DFT results

Calculations on Ge1 Hf1 O3 in No. 148 with perturbation theory (r2SCAN) yield an electronic permittivity, as AMSET was given it of 4.3.
Calculations on Ga1 Na1 Te2 in No. 140 with r2SCAN+rVV10 yield a formation energy of -0.7 eV/atom.
Calculations on B1 Co1 Fe1 (1 3 1) in No. 69 with r²SCAN yield a surface energy of 2.6 J/m2.
Calculations on Be3 Se4 Zn1 (1 0 2) in No. 121 with r²SCAN yield an ionization energy of 6.2 eV.